Computed values

Calculations on SrLa2Bi2 [P4/mbm] with r²SCAN+rVV10 yield a dNN(La–Bi) of 3.34 Å and a dNN(Sr–Bi) of 3.39 Å.